Simulation summary

Formula & Symmetry & System & Theory & Remark & Result \\
\hline
V_O–2H complex near the interface of a-ZrO$_2$ on a-Al$_2$O$_3$ & - & at a depth of 0.1 Å in amorphous Al$_2$O$_3$ from interface 1 & r2SCAN meta-GGA & one site in one model; one charge is only metastable; the passivant doesn't stay bonded at the defect; includes a wider rearrangement of the stack; the same calculation in HSE06 missed its lab check & +4/+3 CTL referenced to the VBM of amorphous ZrO$_2$ 5.08 eV \\
bare cubic TaN(100), distorted & - & reaction MoO2Cl2 → MoO2Cl* + Cl* (dissociative adsorption), surface supercell of 1.54 nm² & transition-state theory on rev-vdW-DF2//r2SCAN+rVV10 & r2SCAN+rVV10 missed its lab check on barriers; its electronic state is in doubt; other bonds change too; the ideal slab's distortion is peculiar to this cell; the saddle may be that of another motion & log10 k (s⁻¹) for barrier crossing from the adsorbed state, 100 °C -0.2; log10 k (s⁻¹) for barrier crossing from the adsorbed state, 200 °C 2.5; log10 k (s⁻¹) for barrier crossing from the adsorbed state, 300 °C 4.3; log10 k (s⁻¹) for barrier crossing from the adsorbed state, 400 °C 5.5 \\
hydroxylated monoclinic HfO2(-111), with 2.3 terminal OH and 2.3 bridging OH per nm² & - & O atom (in C8H19HfO3; bonded to C and Hf, and to Hf of the surface) of the adsorbed product of the step O-Hf(OtBu)3* + H2O → O-Hf(OH)(OtBu)2* + tBuOH (earlier: Hf(OtBu)4 binds at O-H and loses OtBu as tBuOH), coverage 0.76 per nm² & PBEsol ΔSCF on r2SCAN+rVV10 geometries & not checked against measurements; the product may have lower forms & core-level O 1s binding-energy shift (relative to O bonded to C and Hf in gaseous Hf(OtBu)4) 0.45 eV \\
SiO$_2$/GaN (polar faces) & - & N dangling bond (backed by three Ga) (charge -1; 1.0 Å into the GaN from the interface at the N face (000-1) of GaN; nearest its centre are N at 0.0 Å, Ga at 1.8 Å and Ga at 1.8 Å) in a stack & PBEsol on HSE06 geometries & atoms' shifts narrowly missed their lab check; one small model of the interface & defect-induced N 1s core-level binding-energy shift without final-state effects, for an individual atom 0.0 Å from the defect centre -1.98 eV; defect-induced Ga 2p XPS binding energy shift in the initial-state approximation, averaged over 3 atoms located 1.8 Å from the center of the defect -0.93 eV; defect-induced Ga 2p core-level binding-energy shift without final-state effects, for an individual atom 2.9 Å from the defect centre -0.54 eV; defect-induced N 1s XPS binding energy shift in the initial-state approximation, averaged over 2 atoms located 3.0 Å from the center of the defect -0.65 eV; defect-induced N 1s core-level binding energy shift (initial-state approximation, single atom at 3.1 Å from the defect centre, lower-valued of 2 groups there) -0.64 eV; initial-state ΔBE(N 1s) due to the defect (avg. of 2 atoms, higher ΔBE of 2 site types 3.1 Å from defect center) -0.53 eV \\
amorphous In-Zn oxide (In:Zn = 1:2) & - & O atom (bonded to 1 In and 3 Zn; 3.52 Å from the defect) at an O vacancy (charge 0; the missing O was bonded to 2 In and 2 Zn; nearest metals Zn at 1.5 Å, Zn at 1.6 Å, In at 2.3 Å, In at 2.6 Å and Zn at 2.9 Å) & HSE06 on r2SCAN geometries & such values missed their lab check; a learned potential made the glass & ¹⁷O QCC (C_Q) 3.68 MHz \\
orthorhombic TiSi$_2$ (titanium disilicide) & Cmcm & Co diffusion by exchange with a vacancy, on the Si site, paired with a V_Si, axes a < c < b & optB86b-vdW on r2SCAN geometries & not checked against measurements; activation energies built on it missed their lab check & migration barrier within the (010) plane 1.16 eV; upper bound on the barrier to 3D long-range migration, E$_m$ 2.39 eV; highest saddle-point energy for solute jumps, relative to the most stable solute–vacancy pair 1.16 eV \\
Ru(0001)-p(2×2)-O (θ = 1/4, hcp sites) & - & Cl atom (bonded to S; one of 2 alike) of intact adsorbed SOCl2, surface concentration Γ = 0.99 nm⁻² & RPBE ΔSCF on r2SCAN+rVV10 geometries & at best metastable, as a reacted form is lower & binding energy of the Cl 2p3/2 photoemission line (zero at the Fermi level, calibrated using one measured line) 198.27 eV \\
HfF$_4$(100) with one added HfF$_4$ unit & - & added Hf atom (originally bonded to 6 F) carrying 1 OCH3 (the surface has 1 F fewer), cell area 1.52 nm² & r2SCAN+rVV10 & - & Hf Bader charge 2.85 e; total Bader charge on the ligands -0.54 e; outward relaxation of the Hf atom -0.38 angstrom; shortest bond length between the Hf atom and the surface 2.00 angstrom; number of remaining Hf–surface bonds 5 \\
indium gallium oxide (amorphous, 1 In per 1 Ga) & - & O atom (bonded to 3 In at 2.09 to 2.16 Å), quenched, defect-free, sample ID 5 & LAK on r2SCAN geometries & such values missed their lab check; a learned potential made the glass & ¹⁷O QCC (C_Q) 4.29 MHz \\
[Ce(C$_4$H$_5$NO$_4$)(H$_2$O)$_6$]+ in aqueous media & - & tricapped trigonal prismatic, doublet, ligand bound by 1 amine N and 2 carboxyl O; ligand, in any protonation state: L-aspartate & ωB97M-V/SMD//B3LYP-D4 with no outer waters & - & IAO-derived charge on the cerium atom 1.38 e; intrinsic atomic orbital charge on the L-aspartate ligand -1.25 e; mean IAO partial charge on the H₂O ligands 0.15 e; partial charge on the most positive H atom from intrinsic atomic orbital analysis 0.426 e; Ce spin population 1.01 \\
an O vacancy with added 2 H near the interface of amorphous HfO2 on amorphous SiO2 (model 2) & - & 1.0 Å into the amorphous HfO2 from interface 1 & r2SCAN meta-GGA & one site in one model; shallow levels aren't counted; the passivant doesn't stay bonded at the defect; a nearby site is lower; a lower state of another sort isn't counted & lowest-formation-energy charge state with the Fermi level at the valence band edge of amorphous HfO$_2$ 4 e; defect charge state with the Fermi level at the conduction band edge of amorphous HfO$_2$ 0.00 e \\
the reaction SiFN(CH3)2* → N(CH3)2* + SiF* on Co/Si-terminated CoSi2(110) & - & - & rev-vdW-DF2 & not checked against measurements; the surface itself rearranges & reaction energy relative to isolated adsorbed species, without coadsorbate interactions -0.59 eV \\